Simulation summary

According to HSE06, Pb substituting for Si (4-fold site) in Sr₂MgPd₄Si₃ (space group No. 115) (1 out of 12) has an average DOS within approximately ±0.4 eV of the Fermi level of 0.410 states/eV per atom. According to LDA, Zr substituting for Ta in TaWN (space group P4/nmm) (1 in 8) has an average DOS within approximately ±0.4 eV of the Fermi level of 0.272 states/eV per atom. According to r²SCAN, Zr substituting for vanadium in paramontroseite VO₂ (space group No. 62) (1 out of 8) (remark: doubtful: the cells may differ in a second way, such as a distortion that only some of them made, so their differences needn't come from the stated change) has an average DOS within approximately ±0.4 eV of the Fermi level of 0.373 states/eV per atom and a largest atomic spin magnetic moment of 1.056 μ_B. According to BLYP, a neutral Mg vacancy (8-fold site) in Mg₄Sc₅Au (space group No. 123) (40-atom host supercell) has an average DOS within approximately ±0.4 eV of the Fermi level of 1.157 states/eV per atom. At the HISS level, Pb substituting for In (6-fold site) in Pt₂In₃ (space group No. 164) (1 out of 18) shows an average DOS within approximately ±0.4 eV of the Fermi level of 0.201 states/eV per atom. At the OFR2 level, Bi substituting for Nb in cubic Laves phase NbCo₂ (1 out of 8) shows an average DOS within approximately ±0.4 eV of the Fermi level of 1.421 states/eV per atom. According to HISS, a neutral Ni vacancy (4-fold site) in Y₂Ni₃IrGe₄ (space group No. 115) (30-atom host supercell) has an average DOS within approximately ±0.4 eV of the Fermi level of 0.307 states/eV per atom. At the HSE12 level, Lu substituting for Nb (site 2 of 2) in NbSe₂ (space group No. 194) (1 out of 12) shows an average DOS within approximately ±0.4 eV of the Fermi level of 0.456 states/eV per atom.